r2SCAN+rVV10 predicts that a two-dimensional (2D) nanosheet of GeSb<sub>2</sub>Se<sub>2</sub>Te<sub>2</sub> (R3m) (number of layers: 1) (remark: doubtful: it includes the strain energy of another functional's geometry) has an E<sub>f</sub> of 0.04 eV/atom. MACE-MPA-0 (machine-learned potential) predicts that TiNbSi4 (Amm2) has a min. optical phonon freq. at Γ (imag. as negative) of 123.9 1/cm. DFT-PBE gives Rb2Sn2O3 (R-3m) a calculated energy band gap of 1.23 eV. DFT-PBEsol predicts that a (11-20)-oriented K<sub>2</sub>PtSi<sub>2</sub> surface (P-3m1) (d<sub>slab</sub> = 5.7 Å) (remark: doubtful: the cells may differ in a second way, such as a distortion that only some of them made, so their differences needn't come from the stated change) has a calculated energy band gap of 0.29 eV. DFT-PBE predicts that GaAlPSb (Pmm2) has a calculated largest eigenvalue gap in the neighborhood of the Fermi level of 0.328 eV and a calculated ε(lowest unoccupied) − ε(highest occupied) of 0.328 eV. DFT-PBE gives a (001)-oriented LiAlO<sub>2</sub> surface (P4<sub>1</sub>2<sub>1</sub>2) (d<sub>slab</sub> = 9.4 Å) an ionization potential of 6.31 eV. DFT-PBE gives a (010)-oriented BaZrFe<sub>4</sub>P<sub>4</sub> surface (C2/m) (d<sub>slab</sub> = 7.7 Å) (remark: doubtful) a work function φ of 3.66 eV. DFT (LDA) predicts that CuAu-type NaBi has a near-Fermi-level density of states (DOS, window half-width ≈ 0.4 eV) of 0.398 states/eV per atom. DFT-r2SCAN predicts that BaCl<sub>2</sub> (P-62m) has a calculated E<sub>g</sub> (direct) of 5.092 eV. r2SCAN+rVV10 predicts that a two-dimensional (2D) nanosheet of HfSn<sub>2</sub>Se<sub>6</sub> (C2/m) (thickness of 2 layers) has an ionization potential of 6.16 eV. BLYP gives a nitrogen atom occupying an oxygen lattice site (site 1 of 5) in TaNbO<sub>5</sub> (Pmc2<sub>1</sub>) (N doping level: 5%) a total spin moment m<sub>s</sub> of the cell of 1.008 Bohr magnetons and a largest atomic spin magnetic moment of 0.508 Bohr magnetons. HSE06@PBE predicts that a (100)-oriented Ga<sub>4</sub>AlAs<sub>5</sub> surface (Imm2) (d<sub>slab</sub> = 4.0 Å) has a calculated E<sub>g</sub> (direct) of 2.265 eV. In the lab, Al0.2Ga0.8As (alloy, F-43m) shows a band gap of 1.7 eV (film, host layers of quantum well solar cell). PET-OMat-S (machine-learned potential) predicts that K<sub>3</sub>P (P6<sub>3</sub>/mmc) has an atomic volume of 36.3 Å3/atom. r2SCAN+SOC gives a neutral nitrogen vacancy (next to 2 Hf, 2 Ti and 2 Zr) in Hf<sub>2</sub>ZrTi<sub>2</sub>N<sub>5</sub> (C2/m) (30-site supercell, all Δμ = 0 relative to the elemental phases) (remark: doubtful: it includes the strain energy of another functional's geometry) a ΔE<sub>f</sub> of 3.41 eV. WC gives Mo substituting for Ta in TaP (P-6m2) (under -1.2% of biaxial strain in the (0001) plane, 1 in 18) (remark: doubtful: it includes the strain energy of another functional's geometry) a ΔE<sub>sub</sub> of 0.52 eV. DFT (LDA) gives Pd<sub>2</sub>SbHg (Fm-3m) a unit-cell edge length a of 6.525 angstrom. PET-OMAD-S (machine-learned potential) gives WMoTe<sub>4</sub> (Pmn2<sub>1</sub>) (remark: doubtful: it includes the strain energy of another functional's geometry) an E<sub>f</sub> of -0.16 eV/atom. DFT-r2SCAN gives Ni<sub>4</sub>BiAs<sub>3</sub>P<sub>4</sub> (P1) a near-Fermi-level density of states (DOS, window half-width ≈ 0.4 eV) of 0.259 states/eV per atom. DFT-PBEsol gives a (001)-oriented clinoenstatite-type MgGeO<sub>3</sub> surface (d<sub>slab</sub> = 5.1 Å) (remark: doubtful: the cells may differ in a second way, such as a distortion that only some of them made, so their differences needn't come from the stated change) an electron affinity χ of 3.81 eV. DFT (LDA) gives NbMoAs2 (P-6m2) a near-Fermi-level density of states (DOS, window half-width ≈ 0.2 eV) of 0.704 states/eV per atom. DFT-r2SCAN gives a (11-20)-oriented La<sub>2</sub>SSe<sub>2</sub> surface (P-6m2) (d<sub>slab</sub> = 4.6 Å) (remark: doubtful: it includes the strain energy of another functional's geometry) a surface energy per unit area of 0.49 J/m². PBE0@PBE predicts that a (11-20)-oriented InGaAlP<sub>3</sub> surface (P3m1) (d<sub>slab</sub> = 6.0 Å) has an ionization potential of 6.28 eV. DFT-PBEsol predicts that PtSe (P4<sub>2</sub>/m) has an E<sub>f</sub> of -0.28 eV/atom. DFT-PBEsol predicts that a (110)-oriented L10 CoNi surface (d<sub>slab</sub> = 6.9 Å) has a surface energy per unit area of 2.79 J/m².